r2SCAN+rVV10 run on GaF3(01-12) at its fivefold site, ligand transfer F* + In(CH3)3 → CH3* + InF(CH3)2, which hands CH3 to a top Ga atom (originally bonded to 5 F), 2.01 nm² cell (remark: other bonds change too) finished: interatomic C-Ga distance in the activated complex (bond made by the reaction) = 2.16 Å, interatomic In-F distance in the activated complex (bond made by the reaction) = 2.18 Å, r(In-C) at the TS, bond broken = 2.36 Å, lower bound on the imaginary-mode wavenumber of the transition state = 219 cm^-1
DFT (r2SCAN) run on amorphous In-Ga-Zn oxide (In:Ga:Zn = 1:4:1), Zn atom (bonded to 5 O; 3.92 Å from the defect) at an O vacancy holding one H (charge -1; as H on metal; the missing O was bonded to 3 Ga; nearest metals Ga at 1.6 Å, Ga at 1.7 Å, Ga at 2.1 Å, Ga at 3.4 Å and Ga at 3.5 Å) (remark: such values missed their lab check; a learned potential made the glass; metals trap two of the electrons, and in HSE06 such forms are almost never as stable as charge +1) finished: C_Q(⁶⁷Zn) = 14.5 MHz, EFG asymmetry parameter η = 0.56
r2SCAN+rVV10 run on O diffusion in bulk Ru (remark: the same calculation in r2SCAN missed its lab check) finished: diffusion barrier of interstitial O = 1.13 eV
hybrid DFT (HSE06) run on near-interface V_P-H defect in a pseudomorphic In₀.₅Ga₀.₅As/InP(001) heterostructure, 2.3 Å into the InP from interface 1 (remark: one site in one model; shallow levels aren't counted) finished: thermodynamically stable charge state for EF at the In₀.₅Ga₀.₅As valence band maximum = 2 e, stable charge q at the In₀.₅Ga₀.₅As conduction-band edge Fermi level position = 0.00 e